Simulation summary

PBEsol predicts that the band of the bend of NH bonded to Mo and Si (the higher in wavenumber of 2 such; one mode per cell) at the reacting site after the step N-H* + MoO2Cl2 → N-MoO2Cl* + HCl on Si(100)-(2×1) surface made up of H–Si–Si–NH2 dimers with all NH2 groups on one side of the row (computational cell 1.2 nm² in area) (remark: the product may have lower forms) has a wave number (harmonic) of 1183 cm⁻¹. PBEsol at r2SCAN's lattice gives the Sr_Hf–N_O complex in baddeleyite-type HfO2 (charge -1, at a 3-fold site of O, C1 symmetry, local vibrational mode: the only one) (remark: its lab check passed, but had no case like this; may lie within the host's longitudinal optical band) a wave number within the harmonic approximation of 847 cm⁻¹. rev-vdW-DF2 gives the band of the antisymmetric C-H stretch of CH3 bonded to N (the highest in wavenumber of 3 such; one mode per cell) at the reacting site after the step O-H* + Mo(NtBu)2(NMe2)2 → O-Mo(NtBu)2(NMe2)* + HNMe2 on OH-terminated α-cristobalite SiO2(101) with 4.9 single Si-OH groups per nm² (computational cell 1.6 nm² in area) (remark: such values missed their lab check in r2SCAN+rVV10; the product may have lower forms) a wave number (harmonic) of 3042 cm⁻¹. rev-vdW-DF2 predicts that the band of the bend of OH bonded to two Al (the highest in wavenumber of 3 such; 8 modes per cell) at the reacting site before the step O-H* + HfI4 → O-HfI3* + HI on hydroxylated α-Al2O3(0001), with 15.3 bridging OH per nm² (1.4 nm² cell) (remark: such values missed their lab check in r2SCAN+rVV10) has an intensity-weighted ⟨ν̃_harm⟩ of 908 cm⁻¹. RPBE predicts that N on Se's site next to Nb on W's site in 2H-WSe2 (space group P63/mmc) (2H polytype, at the measured lattice, charge 0, Cs symmetry, local vibrational mode: the 2nd highest of 3, mainly a stretch of Nb-N) has a wave number within the harmonic approximation of 568 cm⁻¹. HSE06 at r2SCAN's lattice predicts that the H_i–Li_Zn complex in ZnO (charge 0, C3v symmetry, local vibrational mode: the 2nd highest of 5, a bend or wag of H across its bond to O, 2-fold degenerate) has a wave number within the harmonic approximation of 717 cm⁻¹. ωB97X-D3(BJ) gives gaseous GaClI2⁻ (doublet, anion of: chlorodiiodogallium) a mode 1 harmonic frequency (6 modes sorted low to high) of 53 cm⁻¹, a mode 2 harmonic frequency (6 modes sorted low to high) of 83 cm⁻¹, a mode 3 harmonic frequency (6 modes sorted low to high) of 100 cm⁻¹, a mode 4 harmonic frequency (6 modes sorted low to high) of 193 cm⁻¹, a mode 5 harmonic frequency (6 modes sorted low to high) of 224 cm⁻¹ and a mode 6 harmonic frequency (6 modes sorted low to high) of 335 cm⁻¹. ωB97X-D3(BJ) gives gaseous CrS2⁺ (quartet, rearranged, cation of: chromium disulfide) a mode 1 harmonic frequency (3 modes sorted low to high) of 314 cm⁻¹, a mode 2 harmonic frequency (3 modes sorted low to high) of 350 cm⁻¹ and a mode 3 harmonic frequency (3 modes sorted low to high) of 678 cm⁻¹. r2SCAN+rVV10 predicts that the band of the bend of PH bonded to Ga, In and P (the lower in wavenumber of 2 such; one mode per cell) at the reacting site before the step PH3(g) + H* → PH2* + H2(g) (at a surface P atom; with one H on each dimer) on H-covered In0.5Ga0.5P(001)-2×2 (1.3 nm² cell) has a wave number (harmonic) of 591 cm⁻¹ and a harmonic wavenumber after deuteration (H → D) of 437 cm⁻¹. HSE06 at r2SCAN's lattice gives the H_i–Be_C complex in C (space group Fd-3m) (charge -1, Cs symmetry, local vibrational mode: the 2nd highest of 3) a wave number within the harmonic approximation of 2094 cm⁻¹. r2SCAN gives the N_O–Mg_Sc complex in cubic Sc2O3 (charge +2, C1 symmetry, local vibrational mode: the only one, mainly a stretch of O-N) (remark: its lab check passed, but had no case like this) a wave number within the harmonic approximation of 1403 cm⁻¹, a localised-mode wavenumber in the harmonic approximation for ¹⁵N rather than ¹⁴N on the defect's N site of 1378 cm⁻¹ and a harmonic LVM frequency with one ¹⁶O located 1.27 Å from the defect N replaced by ¹⁸O of 1367 cm⁻¹. r2SCAN predicts that the C_i–B_Si complex in 4H-SiC (4H polytype, charge +1, Cs symmetry, local vibrational mode: the highest of 5, shared by the defect's B and C) has a wave number within the harmonic approximation of 1388 cm⁻¹, a harmonic frequency with ¹³C substituted for ¹²C at the defect C atom of 1361 cm⁻¹ and a harmonic LVM frequency for ¹⁰B instead of ¹¹B at the defect B site of 1421 cm⁻¹.